DFT results

[r2SCAN] RhPdGa (I4mm, tetragonal), neutral Pd on the Ga site (Pd_Ga), 27-atom supercell: mean density of states in a window of roughly ±0.4 eV centred on EF = 0.715 states/eV per atom
[r2SCAN+SOC] La2Pd2Cu (Immm), neutral La vacancy, 40-atom cell, from the pure elements (remark: doubtful: it includes the strain energy of another functional's geometry): ΔEf = 1.72 eV
[vdW-DF-cx] TaIrCoAl (P4mm), neutral Al vacancy, 32-atom cell, from the pure elements (remark: doubtful: it includes the strain energy of another functional's geometry): ΔEf = 3.80 eV
[PBEsol] AuGa (Pnma), (110) surface, 4.7 Å film: mean density of states in a window of roughly ±0.2 eV centred on EF = 0.397 states/eV per atom